DFT results

According to HSE06, cobalt replacing boron in zinc-blende boron nitride (charge 0, spin 1, about Cs symmetry, nucleus: B with 4 N at 1.55 to 1.58 Å, 2.59 Å from the atom with the most spin, mean of 2 alike) (remark: in a test radical the isotropic part was over 25% off the all-electron value) has an isotropic ¹¹B hyperfine coupling a of 1.97 MHz and an axial ¹¹B hyperfine coupling b (A∥ = a + 2b) of 1.26 MHz.